DFT results

1. AgCuCl6 (P312): PBEsol+DMFT largest paramagnetic-state d-shell local moment at long times 0.005 μB, maximum equal-time d-shell moment 0.295 μB
2. HfMoVN3 (Imm2): PBEsol+DMFT largest paramagnetic-state d-shell local moment at long times 0.701 μB, maximum equal-time d-shell moment 1.884 μB, mass enhancement m*/m 1.653
3. Ir2Ni2GeSi (P4mm): PBEsol+DMFT largest paramagnetic-state d-shell local moment at long times 0.100 μB, maximum equal-time d-shell moment 0.989 μB, mass enhancement m*/m 1.165
4. Cs2KMoBr6 (Fm-3m), on the lattice of Cs2KMoCl6: PBEsol+DMFT largest paramagnetic-state d-shell local moment at long times 2.798 μB, maximum equal-time d-shell moment 3.010 μB
5. tetragonal KVBr$_4$Cl$_2$ (I-4m2): PBEsol+DMFT largest paramagnetic-state d-shell local moment at long times 0.051 μB, maximum equal-time d-shell moment 1.613 μB
6. NbAgGa2 (P4/mmm): PBEsol+DMFT largest paramagnetic-state d-shell local moment at long times 0.071 μB, maximum equal-time d-shell moment 1.735 μB, mass enhancement m*/m 1.085
7. delafossite PdCoO$_2$ (R-3m): PBEsol+DMFT largest paramagnetic-state d-shell local moment at long times 0.038 μB, maximum equal-time d-shell moment 1.029 μB, mass enhancement m*/m 1.217
8. L12 TaRh$_3$ (Pm-3m), uniaxial strain ε = -3.6% along [110]: PBEsol+DMFT largest paramagnetic-state d-shell local moment at long times 0.068 μB, maximum equal-time d-shell moment 1.260 μB, mass enhancement m*/m 1.126